DFT results

HSE06 hybrid DFT gives sphene (CaTiSiO5) in C2/c a theoretical direct gap Eg^dir of 4.84 eV, a D_calc of 3.54 g cm⁻³ and an E_hull (compound itself excluded from the hull) of -15 meV per atom. In experiments on CaTiSiO5 (C2/c), the density is 3.53 g/cm³ (titanite, calculated from X-ray cell).
HSE06 hybrid DFT gives PbHf3O8 in P-4m2 a theoretical direct gap Eg^dir of 3.41 eV, a D_calc of 8.33 g cm⁻³ and an E_hull (compound itself excluded from the hull) of 33 meV per atom.